Q: What does PBE give for cesium hexafluoroantimonate (R-3)?
A: The density is 3.71 g/cm³, the energy above competing phases is -124 meV/atom and the cohesive energy is 3.86 eV/atom.